{"formula": "boundary diffusion of O in hcp Ru along the (11-24)[1-100] symmetric tilt boundary", "xc": "DFT (PBEsol)", "remark": "the same calculation in r2SCAN missed its lab check", "Arrhenius activation energy for diffusion along [1-100], including any point-defect formation term [eV]": 1.37, "Arrhenius activation energy for diffusion along [22-4-3], including any point-defect formation term [eV]": 1.37, "change in diffusion activation energy from bulk to boundary (direction of lowest activation energy) [eV]": 0.33, "segregation-corrected activation energy difference, Qgb + E_seg − Q_bulk (easiest direction) [eV]": -1.76}